Computed values

## tetragonal rutile stannic oxide, substitutional In on the Sn site (In_Sn), charge 0, spin 1/2, about Cs symmetry, nucleus: Sn with 6 O at 1.99 to 2.15 Å, 2.15 Å from the atom with the most spin
hybrid DFT (HSE06) results
remark: the isotropic part lacks core polarization
principal ¹¹⁹Sn hyperfine coupling constant of smallest magnitude: 108 MHz
intermediate-magnitude principal value of the ¹¹⁹Sn hyperfine tensor: 112 MHz
tin-119 hyperfine tensor eigenvalue with the largest absolute value: 124 MHz